Ga2Al4O9 [P-3c1]
functional: HSE06
calculated least direct gap: 6.67 eV
calculated band gap with spin-orbit coupling: 6.62 eV

MgMo2O6 [P42/mnm]
functional: r²SCAN
formation energy: -2.3 eV/atom

Ag2CdP8 [P21/c]
functional: r2SCAN+rVV10
net magnetic moment: 0.0 μB/atom

ordered CdTe0.5S0.5 [P-4m2]
functional: HSE06
calculated band gap: 1.3 eV

(2-1-13)-oriented Ir2Si3Te3 surface [R-3]
functional: r2SCAN+rVV10
surface energy: 1.3 J/m2

Zr5Al2AsN [C2/c], spin-orbit: if heavy
functional: r²SCAN
phonon-limited resistivity at 300 K along the best direction in r2SCAN, with any correction for spin-orbit coupling: 82.76 μΩ cm
ratio of the highest to the lowest resistivity by direction in r2SCAN, with any correction for spin-orbit coupling: 1.79
phonon-limited resistivity at 77 K by Ziman's formula in r2SCAN, with any correction for spin-orbit coupling: 18.36 μΩ cm
rise of the phonon-limited resistivity with temperature at 300 K in r2SCAN, with any correction for spin-orbit coupling: 0.367 % per K
Drude lifetime of the electrons at 300 K in r2SCAN, with any correction for spin-orbit coupling: 7.6 fs
plasma energy in r2SCAN, with any correction for spin-orbit coupling: 2.38 eV

LiSrN [Pnma], temperature: 300
functional: Boltzmann equation in PET-MAD, on a structure that the potential relaxed and DFT didn't
share of the lattice thermal conductivity that is tunnelling between modes at 300 K by the Boltzmann equation in a learned potential: 5.00 %
share of the heat-carrying phonons' scattering that is by four-phonon collisions at 300 K by the Boltzmann equation in a learned potential: 6.0 %
free path beyond which half of the heat is carried at 300 K by the Boltzmann equation in a learned potential: 21.9 nm
lattice thermal conductivity along a at 300 K by the Boltzmann equation in a learned potential: 4.48 W/(m K)
lattice thermal conductivity along b at 300 K by the Boltzmann equation in a learned potential: 8.73 W/(m K)
lattice thermal conductivity along c at 300 K by the Boltzmann equation in a learned potential: 4.35 W/(m K)

CsSnSb [P63mc], temperature: 600, bands: hse06, carriers: holes, doping: 19
functional: derived from strained cells' stresses (r2SCAN+rVV10)
speed of longitudinal sound: 2.9 km/s